1. amorphous oxide of In and Zn in the atomic ratio 5:1, In atom (bonded to 6 O; 3.56 Å from the defect) at interstitial H (charge -1; as a hydroxyl; nearest metals In at 2.7 Å, In at 2.8 Å, In at 2.8 Å, In at 2.8 Å and In at 2.9 Å): LAK on r2SCAN geometries (remark: such values missed their lab check, which had only other elements; a learned potential made the glass; metals trap two of the electrons, and in HSE06 such forms are almost never as stable as charge +1; includes a lasting rearrangement of the glass) ¹¹⁵In nuclear quadrupole coupling constant (C_Q) 265 MHz
2. amorphous multicomponent oxide with In, Ga and Zn cations in a mole ratio of 4:1:1, In atom (bonded to 6 O at 2.06 to 2.53 Å), melt-quench model no. 1, without defects: HSE06 on r2SCAN geometries (remark: such values missed their lab check, which had only other elements; a learned potential made the glass) ¹¹⁵In nuclear quadrupole coupling constant (C_Q) -145 MHz
3. amorphous oxide of In and Ga in the atomic ratio 2:1, In atom (bonded to 5 O; 3.95 Å from the defect) at interstitial H (charge -1; as H on metal; nearest metals In at 1.9 Å, In at 2.0 Å, In at 2.4 Å, Ga at 2.7 Å and Ga at 3.2 Å): LAK on r2SCAN geometries (remark: such values missed their lab check, which had only other elements; a learned potential made the glass; usually not the lowest form at this charge) ¹¹⁵In nuclear quadrupole coupling constant (C_Q) -266 MHz
4. amorphous multicomponent oxide with In, Ga and Zn cations in a mole ratio of 1:2:1, In atom (bonded to 6 O; 3.61 Å from the defect) at an O vacancy holding two H (charge +2; as one H on metal and a hydroxyl; the missing O was bonded to 1 Ga and 3 Zn; nearest metals Zn at 1.8 Å, Zn at 1.9 Å, Zn at 2.1 Å, Ga at 2.4 Å and In at 3.4 Å): HSE06 on r2SCAN geometries (remark: such values missed their lab check, which had only other elements; a learned potential made the glass) ¹¹⁵In nuclear quadrupole coupling constant (C_Q) -216 MHz
5. amorphous In-Ga oxide (In:Ga = 3:1), In atom (bonded to 6 O; 3.09 Å from the defect) at interstitial H (charge -1; as a hydroxyl; nearest metals In at 2.4 Å, In at 2.5 Å, In at 2.6 Å, Ga at 2.9 Å and In at 2.9 Å): HSE06 on r2SCAN geometries (remark: such values missed their lab check, which had only other elements; a learned potential made the glass; it may ionize in a larger cell; metals trap two of the electrons, and in HSE06 such forms are almost never as stable as charge +1) ¹¹⁵In nuclear quadrupole coupling constant (C_Q) -457 MHz
6. amorphous oxide of In and Zn in the atomic ratio 1:3, In atom (bonded to 6 O; 2.79 Å from the defect) at interstitial H (charge -1; as H on metal; nearest metals Zn at 1.6 Å, Zn at 1.7 Å, In at 2.7 Å, Zn at 2.7 Å and In at 2.8 Å): LAK on r2SCAN geometries (remark: such values missed their lab check, which had only other elements; a learned potential made the glass; usually not the lowest form at this charge) ¹¹⁵In nuclear quadrupole coupling constant (C_Q) -83 MHz
7. amorphous multicomponent oxide with In, Ga and Zn cations in a mole ratio of 5:1:6, In atom (bonded to 6 O; 3.88 Å from the defect) at an O vacancy holding one H (charge +1; as H on metal; the missing O was bonded to 1 In, 1 Ga and 1 Zn; nearest metals Zn at 1.8 Å, Ga at 2.0 Å, In at 2.7 Å, Zn at 3.3 Å and Zn at 3.4 Å): LAK on r2SCAN geometries (remark: such values missed their lab check, which had only other elements; a learned potential made the glass) ¹¹⁵In nuclear quadrupole coupling constant (C_Q) 102 MHz
8. amorphous multicomponent oxide with In, Ga and Zn cations in a mole ratio of 3:1:1, In atom (bonded to 5 O; 2.74 Å from the defect) at interstitial H (charge +1; as a hydroxyl; nearest metals In at 2.5 Å, Ga at 2.6 Å, In at 2.7 Å, In at 2.7 Å and In at 2.8 Å): LAK on r2SCAN geometries (remark: such values missed their lab check, which had only other elements; a learned potential made the glass) ¹¹⁵In nuclear quadrupole coupling constant (C_Q) 174 MHz
9. amorphous multicomponent oxide with In, Ga and Zn cations in a mole ratio of 3:1:2, In atom (bonded to 5 O at 2.11 to 2.28 Å), melt-quench model no. 4, without defects: DFT-r2SCAN (remark: such values missed their lab check, which had only other elements; a learned potential made the glass) ¹¹⁵In nuclear quadrupole coupling constant (C_Q) 96 MHz, quadrupolar asymmetry 0.22
10. amorphous multicomponent oxide with In, Ga and Zn cations in a mole ratio of 5:1:3, In atom (bonded to 5 O at 2.03 to 2.51 Å), melt-quench model no. 3, without defects: r2SCAN with semicore states (remark: such values missed their lab check, which had only other elements; a learned potential made the glass) ¹¹⁵In nuclear quadrupole coupling constant (C_Q) -358 MHz
11. amorphous In-Ga-Zn oxide (In:Ga:Zn = 1:4:1), In atom (bonded to 5 O at 2.06 to 2.25 Å), defect-free, quenched sample 2: HSE06 on r2SCAN geometries (remark: such values missed their lab check, which had only other elements; a learned potential made the glass) ¹¹⁵In nuclear quadrupole coupling constant (C_Q) -239 MHz
12. low-density amorphous InGaZnO<sub>4</sub> (5.24 g/cm³), In atom (bonded to 5 O at 2.07 to 2.25 Å), melt-quench model no. 6, without defects: LAK on r2SCAN geometries (remark: such values missed their lab check, which had only other elements; a learned potential made the glass) ¹¹⁵In nuclear quadrupole coupling constant (C_Q) -293 MHz
13. amorphous In-Ga-Zn oxide (In:Ga:Zn = 4:2:3), In atom (bonded to 5 O; 3.92 Å from the defect) at an O vacancy (charge 0; the missing O was bonded to 2 In and 2 Zn; nearest metals In at 2.1 Å, Zn at 2.1 Å, Zn at 2.6 Å, In at 3.2 Å and In at 3.5 Å): LAK on r2SCAN geometries (remark: such values missed their lab check, which had only other elements; a learned potential made the glass; it may ionize in a larger cell; includes a lasting rearrangement of the glass) ¹¹⁵In nuclear quadrupole coupling constant (C_Q) 193 MHz
14. amorphous multicomponent oxide with In, Ga and Zn cations in a mole ratio of 3:2:1, In atom (bonded to 5 O; 3.31 Å from the defect) at an O vacancy (charge +2; the missing O was bonded to 2 In, 1 Ga and 1 Zn; nearest metals Zn at 2.5 Å, In at 2.8 Å, Ga at 2.8 Å, In at 3.3 Å and In at 3.5 Å): DFT-r2SCAN (remark: such values missed their lab check, which had only other elements; a learned potential made the glass; includes a lasting rearrangement of the glass) ¹¹⁵In nuclear quadrupole coupling constant (C_Q) 201 MHz, quadrupolar asymmetry 0.48
15. amorphous In-Zn oxide (In:Zn = 1:1), In atom (bonded to 6 O; 3.90 Å from the defect) at interstitial H (charge +1; as a hydroxyl; nearest metals Zn at 2.4 Å, Zn at 2.6 Å, In at 2.6 Å, In at 2.8 Å and In at 3.0 Å): HSE06 on r2SCAN geometries (remark: such values missed their lab check, which had only other elements; a learned potential made the glass) ¹¹⁵In nuclear quadrupole coupling constant (C_Q) 125 MHz
16. amorphous multicomponent oxide with In, Ga and Zn cations in a mole ratio of 2:1:1, In atom (bonded to 5 O; 3.88 Å from the defect) at an O vacancy (charge +2; the missing O was bonded to 1 In, 1 Ga and 2 Zn; nearest metals Zn at 1.9 Å, In at 2.4 Å, Zn at 2.8 Å, Ga at 2.8 Å and Ga at 3.6 Å): DFT-r2SCAN (remark: such values missed their lab check, which had only other elements; a learned potential made the glass; includes a lasting rearrangement of the glass) ¹¹⁵In nuclear quadrupole coupling constant (C_Q) -271 MHz, quadrupolar asymmetry 0.40